Relaxed structures from a DFT study of these cases:
- the W-C pair (W on Ru's site and interstitial C) in Ru (P63/mmc); 96-site supercell
- W on Ru's site in Ru (P63/mmc); 96-site supercell
- interstitial C in Ru (P63/mmc); 96-site supercell

They can include metastable forms, forms that only their symmetry keeps from distorting, and reference structures, such as a clean host or a free molecule. Many lattices were held, and may come from another functional. Learned potentials proposed many of the starting structures, and made any amorphous part.

A supercell with W in place of Ru (95 Ru and 1 W atoms), relaxed in r2SCAN:
96
Lattice="10.8325 0 0 -5.4162 9.3812 0 0 0 12.8055" pbc="T T T"
W 0 1.564 1.067
Ru 2.723 1.571 1.067
Ru 5.416 1.561 1.067
Ru 8.109 1.571 1.067
Ru -1.368 3.918 1.067
Ru 1.368 3.918 1.067
Ru 4.06 3.907 1.067
Ru 6.773 3.907 1.067
Ru -2.706 6.255 1.067
Ru 0 6.251 1.067
Ru 2.706 6.255 1.067
Ru 5.416 6.257 1.067
Ru -4.061 8.583 1.067
Ru -1.356 8.601 1.067
Ru 1.356 8.601 1.067
Ru 4.061 8.583 1.067
Ru 1.363 0.777 3.208
Ru 4.062 0.782 3.205
Ru 6.771 0.782 3.205
Ru 9.47 0.777 3.208
Ru 0 3.137 3.208
Ru 2.707 3.126 3.203
Ru 5.416 3.126 3.2
Ru 8.126 3.126 3.203
Ru -1.354 5.472 3.205
Ru 1.354 5.472 3.205
Ru 4.061 5.473 3.2
Ru 6.771 5.473 3.2
Ru -2.708 7.818 3.205
Ru 0 7.818 3.201
Ru 2.708 7.818 3.205
Ru 5.416 7.819 3.203
Ru 0 1.564 5.329
Ru 2.711 1.569 5.344
Ru 5.416 1.564 5.337
Ru 8.121 1.569 5.344
Ru -1.36 3.909 5.344
Ru 1.36 3.909 5.344
Ru 4.063 3.909 5.335
Ru 6.77 3.909 5.335
Ru -2.709 6.254 5.337
Ru 0 6.255 5.337
Ru 2.709 6.254 5.337
Ru 5.416 6.253 5.335
Ru -4.065 8.594 5.344
Ru -1.353 8.599 5.337
Ru 1.353 8.599 5.337
Ru 4.065 8.594 5.344
Ru 1.353 0.782 7.47
Ru 4.065 0.781 7.47
Ru 6.767 0.781 7.47
Ru 9.479 0.782 7.47
Ru 0 3.126 7.47
Ru 2.708 3.127 7.47
Ru 5.416 3.128 7.47
Ru 8.124 3.127 7.47
Ru -1.355 5.476 7.47
Ru 1.355 5.476 7.47
Ru 4.063 5.472 7.47
Ru 6.77 5.472 7.47
Ru -2.705 7.815 7.47
Ru 0 7.818 7.47
Ru 2.705 7.815 7.47
Ru 5.416 7.818 7.47
Ru 0 1.564 9.611
Ru 2.711 1.569 9.596
Ru 5.416 1.564 9.602
Ru 8.121 1.569 9.596
Ru -1.36 3.909 9.596
Ru 1.36 3.909 9.596
Ru 4.063 3.909 9.605
Ru 6.77 3.909 9.605
Ru -2.709 6.254 9.602
Ru 0 6.255 9.603
Ru 2.709 6.254 9.602
Ru 5.416 6.253 9.605
Ru -4.065 8.594 9.596
Ru -1.353 8.599 9.603
Ru 1.353 8.599 9.603
Ru 4.065 8.594 9.596
Ru 1.363 0.777 11.732
Ru 4.062 0.782 11.735
Ru 6.771 0.782 11.735
Ru 9.47 0.777 11.732
Ru 0 3.137 11.732
Ru 2.707 3.126 11.736
Ru 5.416 3.126 11.74
Ru 8.126 3.126 11.736
Ru -1.354 5.472 11.735
Ru 1.354 5.472 11.735
Ru 4.061 5.473 11.74
Ru 6.771 5.473 11.74
Ru -2.708 7.818 11.735
Ru 0 7.818 11.739
Ru 2.708 7.818 11.735
Ru 5.416 7.819 11.736

A supercell with W in place of Ru and interstitial C (1 C, 95 Ru and 1 W atoms), relaxed in r2SCAN:
97
Lattice="10.8325 0 0 -5.4162 9.3812 0 0 0 12.8055" pbc="T T T"
Ru 2.74 1.588 1.085
Ru 5.416 1.561 1.067
Ru 8.093 1.588 1.085
W 0 1.668 1.129
Ru -1.37 3.926 1.068
Ru 1.37 3.926 1.068
Ru 4.059 3.911 1.067
Ru 6.774 3.911 1.067
Ru 5.416 6.22 1.091
Ru -2.707 6.266 1.067
Ru 0 6.255 1.071
Ru 2.707 6.266 1.067
Ru -3.97 8.551 1.106
Ru -1.363 8.597 1.069
Ru 1.363 8.597 1.069
Ru 3.97 8.551 1.106
Ru 1.372 0.785 3.219
Ru 4.066 0.787 3.211
Ru 6.767 0.787 3.211
Ru 9.46 0.785 3.219
Ru 2.71 3.132 3.207
Ru 5.416 3.129 3.195
Ru 8.122 3.132 3.207
Ru 0 3.16 3.236
Ru -1.357 5.476 3.209
Ru 1.357 5.476 3.209
Ru 4.059 5.472 3.207
Ru 6.773 5.472 3.207
Ru -2.697 7.815 3.233
Ru 0 7.823 3.204
Ru 2.697 7.815 3.233
Ru 5.416 7.816 3.223
Ru 0 1.566 5.33
Ru 2.712 1.572 5.344
Ru 5.416 1.568 5.337
Ru 8.12 1.572 5.344
Ru -1.362 3.912 5.349
Ru 1.362 3.912 5.349
Ru 4.065 3.909 5.334
Ru 6.768 3.909 5.334
Ru -2.707 6.255 5.34
Ru 0 6.257 5.337
Ru 2.707 6.255 5.34
Ru 5.416 6.251 5.335
Ru -4.064 8.594 5.348
Ru -1.351 8.6 5.341
Ru 1.351 8.6 5.341
Ru 4.064 8.594 5.348
Ru 1.355 0.783 7.469
Ru 4.068 0.78 7.469
Ru 6.764 0.78 7.469
Ru 9.477 0.783 7.469
Ru 0 3.13 7.471
Ru 2.71 3.131 7.465
Ru 5.416 3.127 7.471
Ru 8.123 3.131 7.465
Ru -1.353 5.476 7.472
Ru 1.353 5.476 7.472
Ru 4.06 5.468 7.464
Ru 6.773 5.468 7.464
Ru -2.701 7.814 7.472
Ru 0 7.816 7.47
Ru 2.701 7.814 7.472
Ru 5.416 7.815 7.469
Ru 0 1.571 9.588
Ru 2.722 1.574 9.572
Ru 5.416 1.561 9.601
Ru 8.11 1.574 9.572
Ru -1.359 3.91 9.594
Ru 1.359 3.91 9.594
Ru 4.061 3.909 9.602
Ru 6.772 3.909 9.602
Ru -2.705 6.249 9.597
Ru 2.705 6.249 9.597
Ru 5.416 6.233 9.568
Ru 0 6.254 9.608
Ru -4.058 8.589 9.58
Ru -1.347 8.597 9.598
Ru 1.347 8.597 9.598
Ru 4.058 8.589 9.58
Ru 1.456 0.829 11.694
Ru 4.055 0.786 11.735
Ru 6.778 0.786 11.735
Ru 9.376 0.829 11.694
Ru 2.708 3.119 11.736
Ru 5.416 3.126 11.735
Ru 8.125 3.119 11.736
Ru 0 3.159 11.723
Ru -1.356 5.471 11.735
Ru 1.356 5.471 11.735
Ru 4.067 5.474 11.739
Ru 6.766 5.474 11.739
Ru 5.416 7.702 11.694
Ru -2.675 7.8 11.716
Ru 0 7.821 11.74
Ru 2.675 7.8 11.716
C 5.416 9.346 12.761

A supercell with W in place of Ru and interstitial C (1 C, 95 Ru and 1 W atoms), relaxed in r2SCAN:
97
Lattice="10.8325 0 0 -5.4162 9.3812 0 0 0 12.8055" pbc="T T T"
W 0.015 1.555 1.086
Ru 2.728 1.57 1.072
Ru 5.413 1.56 1.072
Ru 8.103 1.568 1.087
Ru -1.369 3.925 1.087
Ru 1.38 3.924 1.095
Ru 4.06 3.905 1.069
Ru 6.76 3.915 1.097
Ru -2.707 6.258 1.072
Ru 0.002 6.255 1.073
Ru 2.704 6.256 1.068
Ru 5.418 6.258 1.069
Ru -4.058 8.579 1.072
Ru -1.356 8.601 1.062
Ru 1.354 8.597 1.073
Ru 4.062 8.569 1.095
Ru 1.365 0.776 3.208
Ru 4.061 0.78 3.205
Ru 6.767 0.781 3.206
Ru 9.468 0.775 3.213
Ru 0.001 3.14 3.213
Ru 2.708 3.127 3.206
Ru 5.412 3.127 3.204
Ru 8.123 3.128 3.206
Ru -1.355 5.476 3.206
Ru 1.355 5.474 3.208
Ru 4.06 5.473 3.198
Ru 6.769 5.476 3.204
Ru -2.707 7.819 3.205
Ru -0.002 7.819 3.2
Ru 2.707 7.816 3.208
Ru 5.417 7.818 3.206
Ru 0.001 1.563 5.327
Ru 2.714 1.57 5.341
Ru 5.412 1.564 5.333
Ru 8.119 1.569 5.344
Ru -1.361 3.911 5.344
Ru 1.363 3.91 5.345
Ru 4.062 3.912 5.335
Ru 6.764 3.912 5.335
Ru -2.711 6.257 5.333
Ru 0.001 6.259 5.332
Ru 2.709 6.254 5.337
Ru 5.414 6.253 5.335
Ru -4.065 8.591 5.341
Ru -1.353 8.599 5.338
Ru 1.35 8.596 5.332
Ru 4.066 8.591 5.345
Ru 1.367 0.774 7.438
Ru 6.754 0.773 7.44
Ru 8.117 3.131 7.448
Ru -1.355 5.491 7.44
Ru 4.066 0.783 7.468
Ru 9.478 0.775 7.454
Ru 0.006 3.131 7.454
Ru 2.714 3.129 7.465
Ru 5.411 3.129 7.464
Ru 1.357 5.479 7.464
Ru 4.062 5.472 7.474
Ru 6.766 5.476 7.464
Ru -2.708 7.814 7.468
Ru 0.002 7.816 7.467
Ru 2.704 7.812 7.464
Ru 5.418 7.812 7.465
Ru 0.098 1.507 9.565
Ru 8.031 1.516 9.56
Ru 2.706 1.565 9.595
Ru 5.424 1.56 9.602
Ru 1.391 3.926 9.578
Ru 4.064 3.906 9.605
Ru 6.738 3.927 9.584
Ru -1.359 4.014 9.56
Ru -2.701 6.25 9.602
Ru -0.007 6.251 9.603
Ru 2.706 6.256 9.602
Ru 5.42 6.254 9.605
Ru -4.064 8.6 9.595
Ru -1.352 8.598 9.599
Ru 1.353 8.607 9.603
Ru 4.066 8.559 9.578
C -1.354 2.345 10.653
Ru 1.396 0.757 11.75
Ru 4.064 0.784 11.735
Ru 2.701 3.129 11.738
Ru 5.422 3.131 11.74
Ru 1.354 5.465 11.736
Ru 4.062 5.473 11.742
Ru 6.77 5.465 11.74
Ru -2.709 7.815 11.735
Ru 0.003 7.816 11.738
Ru 2.715 7.821 11.736
Ru 5.411 7.823 11.738
Ru 9.477 0.688 11.775
Ru 6.743 0.763 11.757
Ru 0.08 3.175 11.775
Ru 8.037 3.178 11.774
Ru -1.352 5.505 11.757

A supercell with W in place of Ru and interstitial C (1 C, 95 Ru and 1 W atoms), relaxed in r2SCAN:
97
Lattice="10.8325 0 0 -5.4162 9.3812 0 0 0 12.8055" pbc="T T T"
W 0.012 1.571 1.1
Ru 2.724 1.569 1.07
Ru 5.405 1.569 1.097
Ru 8.114 1.582 1.083
Ru -1.363 3.921 1.072
Ru 1.367 3.92 1.07
Ru 4.063 3.909 1.068
Ru 6.773 3.913 1.072
Ru -0.002 6.248 1.074
Ru 2.708 6.242 1.097
Ru -2.706 6.256 1.062
Ru 5.421 6.254 1.072
Ru -4.057 8.585 1.072
Ru -1.36 8.6 1.074
Ru 1.35 8.597 1.087
Ru 4.073 8.581 1.083
Ru 1.367 0.776 3.216
Ru 4.06 0.783 3.208
Ru 6.77 0.784 3.207
Ru 9.471 0.777 3.214
Ru 0.001 3.141 3.216
Ru 2.708 3.127 3.202
Ru 5.415 3.129 3.203
Ru 8.128 3.13 3.204
Ru -1.355 5.473 3.205
Ru 1.354 5.47 3.208
Ru 4.063 5.471 3.203
Ru 6.774 5.475 3.199
Ru -2.708 7.817 3.205
Ru -0.002 7.816 3.202
Ru 2.71 7.816 3.207
Ru 5.421 7.819 3.204
Ru 0.003 1.565 5.33
Ru 2.713 1.571 5.345
Ru 5.413 1.567 5.337
Ru 8.122 1.572 5.344
Ru -1.358 3.912 5.34
Ru 1.363 3.909 5.345
Ru 4.062 3.909 5.335
Ru 6.768 3.913 5.33
Ru 2.709 6.25 5.337
Ru -2.708 6.254 5.338
Ru -0.001 6.253 5.333
Ru 5.419 6.25 5.33
Ru -4.061 8.595 5.34
Ru -1.356 8.599 5.333
Ru 1.351 8.598 5.335
Ru 4.069 8.593 5.344
Ru 8.124 3.142 7.437
Ru -0.016 7.809 7.44
Ru 5.429 7.81 7.437
Ru 1.357 0.782 7.465
Ru 4.06 0.781 7.465
Ru 6.759 0.784 7.451
Ru 9.486 0.786 7.451
Ru 0.002 3.13 7.465
Ru 2.708 3.127 7.475
Ru 5.412 3.131 7.464
Ru -1.352 5.474 7.468
Ru 1.353 5.471 7.465
Ru 4.063 5.467 7.464
Ru 6.768 5.471 7.466
Ru -2.706 7.818 7.468
Ru 2.704 7.807 7.451
Ru 0.029 1.58 9.592
Ru 2.71 1.565 9.598
Ru 5.384 1.582 9.584
Ru 8.12 1.67 9.558
Ru -1.367 3.903 9.596
Ru 1.356 3.91 9.598
Ru 4.066 3.911 9.604
Ru 6.775 3.907 9.603
Ru 2.708 6.218 9.584
Ru -2.71 6.253 9.599
Ru -0.003 6.26 9.604
Ru 5.417 6.259 9.603
Ru 1.254 8.541 9.561
Ru 4.152 8.542 9.558
Ru -4.074 8.591 9.596
Ru -1.35 8.594 9.604
C 2.699 9.376 10.641
Ru 1.358 0.78 11.732
Ru 4.069 0.786 11.737
Ru 0.001 3.131 11.732
Ru 2.709 3.127 11.74
Ru 5.416 3.118 11.74
Ru -1.352 5.47 11.736
Ru 1.361 5.476 11.737
Ru 4.055 5.476 11.74
Ru 6.769 5.471 11.739
Ru -2.709 7.821 11.736
Ru 6.69 0.83 11.777
Ru 9.552 0.824 11.774
Ru 8.126 3.16 11.755
Ru 2.71 7.724 11.777
Ru -0.031 7.8 11.762
Ru 5.446 7.803 11.755

A supercell with W in place of Ru and interstitial C (1 C, 95 Ru and 1 W atoms), relaxed in r2SCAN:
97
Lattice="10.8325 0 0 -5.4162 9.3812 0 0 0 12.8055" pbc="T T T"
Ru 5.331 1.513 1.027
Ru 8.199 1.52 1.023
Ru -1.337 3.934 1.046
Ru 4.031 3.923 1.046
Ru 6.774 4.004 1.027
Ru 1.357 8.566 1.046
W 0 1.56 1.068
Ru 2.726 1.566 1.067
Ru 1.367 3.917 1.066
Ru -2.712 6.251 1.066
Ru -0.002 6.252 1.067
Ru 2.71 6.257 1.067
Ru 5.425 6.252 1.066
Ru -4.061 8.583 1.064
Ru -1.356 8.609 1.066
Ru 4.063 8.591 1.065
C 6.763 2.347 2.154
Ru 6.773 0.678 3.243
Ru 1.364 0.778 3.21
Ru 4.032 0.765 3.224
Ru 9.499 0.757 3.226
Ru -0.004 3.143 3.209
Ru 2.712 3.132 3.204
Ru 5.323 3.182 3.243
Ru 8.217 3.177 3.246
Ru -1.354 5.464 3.206
Ru 1.354 5.472 3.208
Ru 4.06 5.466 3.201
Ru 6.772 5.508 3.221
Ru -2.705 7.817 3.204
Ru 0.008 7.821 3.202
Ru 2.701 7.822 3.204
Ru 5.413 7.817 3.203
Ru 0.004 1.562 5.335
Ru 2.706 1.569 5.349
Ru 1.359 3.907 5.346
Ru -2.709 6.259 5.343
Ru -0.003 6.257 5.339
Ru 2.71 6.256 5.34
Ru 5.414 6.258 5.341
Ru -4.065 8.594 5.339
Ru -1.357 8.595 5.342
Ru 4.067 8.591 5.35
Ru 5.409 1.561 5.356
Ru 8.129 1.565 5.361
Ru -1.348 3.916 5.372
Ru 4.048 3.918 5.367
Ru 6.768 3.918 5.355
Ru 1.353 8.584 5.368
Ru 1.353 0.781 7.47
Ru 4.062 0.779 7.47
Ru 6.766 0.778 7.472
Ru 9.482 0.781 7.469
Ru 0.002 3.126 7.473
Ru 2.704 3.128 7.475
Ru 5.413 3.129 7.472
Ru 8.126 3.129 7.473
Ru -1.354 5.479 7.474
Ru 1.353 5.476 7.469
Ru 4.06 5.476 7.475
Ru 6.769 5.476 7.47
Ru -2.707 7.817 7.47
Ru -0.002 7.815 7.474
Ru 2.706 7.813 7.474
Ru 5.417 7.819 7.47
Ru 0.003 1.563 9.607
Ru 2.709 1.568 9.593
Ru 5.414 1.563 9.601
Ru 8.124 1.568 9.594
Ru -1.357 3.91 9.596
Ru 1.359 3.911 9.596
Ru 4.06 3.911 9.604
Ru 6.77 3.912 9.603
Ru -2.708 6.257 9.599
Ru 0.001 6.254 9.604
Ru 2.707 6.253 9.604
Ru 5.415 6.255 9.601
Ru -4.065 8.594 9.597
Ru -1.355 8.597 9.6
Ru 1.354 8.595 9.603
Ru 4.067 8.591 9.592
Ru 1.362 0.779 11.729
Ru 4.05 0.775 11.707
Ru 6.771 0.772 11.717
Ru 9.483 0.769 11.701
Ru 0.004 3.136 11.727
Ru 2.702 3.127 11.73
Ru 5.409 3.13 11.721
Ru 8.136 3.131 11.719
Ru -1.35 5.475 11.728
Ru 1.355 5.472 11.74
Ru 4.059 5.476 11.734
Ru 6.773 5.487 11.71
Ru -2.705 7.817 11.733
Ru -0.001 7.813 11.733
Ru 2.71 7.813 11.729
Ru 5.416 7.817 11.734
